Calculated properties

Q: What does DFT (r2SCAN) give for Y8Ag2In (space group #12) (remark: metallic, and in good metals electrons carry most of the heat)?
A: The Pugh ratio (K/G) is 2.13, the P-wave velocity VP is 3.95 km s⁻¹, the transverse sound velocity is 2.13 km s⁻¹, the vm is 2.37 km s⁻¹, the T_Debye is 230 K and the κ_min is 0.48 W m⁻¹ K⁻¹.